Simulation summary

r2SCAN run on ThHfC2 (thorium hafnium carbide) (space group R-3m) finished: ΔEf = -0.58 eV per atom
r2SCAN+rVV10 run on Ba2P2S6 (space group P-1) finished: ΔEf = -1.39 eV per atom
r2SCAN+rVV10 run on Sn2(BF4)F3 (space group P3m1), spin-restricted finished: ΔEf = -2.71 eV per atom
r2SCAN+rVV10 run on K2Ca3Rh9P7 (potassium calcium rhodium phosphide) (space group P-6) finished: ΔEf = -0.80 eV per atom
r2SCAN run on Sc7TiV7O28(CO4) (space group Fmm2) finished: ΔEf = -3.00 eV per atom
r2SCAN run on LaPd4As2 (lanthanum palladium arsenide) (space group P42/mnm) finished: ΔEf = -0.83 eV per atom
r2SCAN run on Pb3Zr12O10 (lead zirconium oxide) (space group Fm-3m) finished: ΔEf = -2.28 eV per atom
r2SCAN+rVV10 run on GaTi6VO16 (gallium titanium vanadium oxide) (space group Pm) finished: ΔEf = -3.10 eV per atom